DFT results

trigonal Cd$_2$Zn$_2$Se$_3$Te (P3m1); PET-MAD-S 1.6 (machine-learned potential) (remark: without LO-TO splitting); highest Γ-point phonon frequency 220 cm-1
tetragonal Mg$_3$LiCu$_2$ (P4/mmm); PET-OMat-S (machine-learned potential) (remark: without LO-TO splitting); highest Γ-point phonon frequency 329 cm-1
KGaSnS4 (I-4); SevenNet-l3i5 (machine-learned potential) (remark: without LO-TO splitting); highest Γ-point phonon frequency 342 cm-1
monoclinic CdHfNbC (P2/m); MACE-MPA-0 (machine-learned potential) (remark: without LO-TO splitting); highest Γ-point phonon frequency 546 cm-1
Pd2CuSn (P4/mmm), at 6 GPa; SevenNet-l3i5 (machine-learned potential) (remark: without LO-TO splitting); highest Γ-point phonon frequency 200 cm-1
C10H4Br4N2 (Cc); PET-MAD-S 1.6+D3(BJ) (machine-learned potential) (remark: without LO-TO splitting); highest Γ-point phonon frequency 3207 cm-1
orthorhombic Au$_2$GaSb$_2$ (Cmc2$_1$); DFT-r2SCAN (remark: without LO-TO splitting); highest Γ-point phonon frequency 193 cm-1
V3In (P4/mmm); MACE-MPA-0 (machine-learned potential) (remark: without LO-TO splitting); highest Γ-point phonon frequency 190 cm-1
tetragonal Zn$_2$Sn$_2$Se$_3$Te (P4mm); PET-OMAD-S (machine-learned potential) (remark: without LO-TO splitting); highest Γ-point phonon frequency 170 cm-1
orthorhombic Mn$_5$CoSi$_6$ (Immm); SevenNet-0 (machine-learned potential) (remark: not the ground state; without LO-TO splitting); highest Γ-point phonon frequency 507 cm-1
Hg5Mg2Se7 (R-3m); SevenNet-l3i5 (machine-learned potential) (remark: without LO-TO splitting); highest Γ-point phonon frequency 251 cm-1
hexagonal CuCN$_2$ (P6$_3$/mmc); PET-OMat-S (machine-learned potential) (remark: without LO-TO splitting); highest Γ-point phonon frequency 1935 cm-1
WS$_2$, 2D sheet, -1% biaxial strain in its plane; GFN1-xTB (tight binding) (remark: without LO-TO splitting); highest Γ-point phonon frequency 456 cm-1
SrCd2N2 (P-3m1); WC (remark: without LO-TO splitting); highest Γ-point phonon frequency 375 cm-1
RhCu5 (C2/m); PET-OMat-S (machine-learned potential) (remark: without LO-TO splitting); highest Γ-point phonon frequency 246 cm-1
hexagonal TaNbC$_2$ (P$\bar{6}$m2), at 20 GPa; PET-OMAD-S (machine-learned potential) (remark: without LO-TO splitting); highest Γ-point phonon frequency 800 cm-1
tetragonal Lu$_3$ZnN (P4/mmm); SevenNet-0 (machine-learned potential) (remark: without LO-TO splitting); highest Γ-point phonon frequency 351 cm-1
rhombohedral PbHg$_2$Zn$_2$Se$_5$ (R3m); DFT-PBEsol (remark: without LO-TO splitting); highest Γ-point phonon frequency 213 cm-1
orthorhombic Mn$_3$Ga (Pmm2); DFT-PBEsol (remark: doubtful; without LO-TO splitting); highest Γ-point phonon frequency 318 cm-1
Ga2AlBN4 (P-6m2); SevenNet-0 (machine-learned potential) (remark: doubtful: it relaxed to a cell whose proportions differ from the given one's by over 8%; without LO-TO splitting); highest Γ-point phonon frequency 927 cm-1
rhombohedral PbHgSe$_2$ (R$\bar{3}$m); PET-OMAD-S (machine-learned potential) (remark: without LO-TO splitting); highest Γ-point phonon frequency 142 cm-1
orthorhombic Ni$_3$Sn$_2$Sb (Cmcm); PET-OMat-S (machine-learned potential) (remark: without LO-TO splitting); highest Γ-point phonon frequency 267 cm-1
cubic Hf$_3$TaN (Pm$\bar{3}$m); PET-OMat-S (machine-learned potential) (remark: without LO-TO splitting); highest Γ-point phonon frequency 522 cm-1
orthorhombic Au$_3$Cu$_3$Ga$_2$ (Pmmm); DFT-HSE06 (remark: doubtful: it relaxed to a cell whose proportions differ from the given one's by over 8%; without LO-TO splitting); highest Γ-point phonon frequency 177 cm-1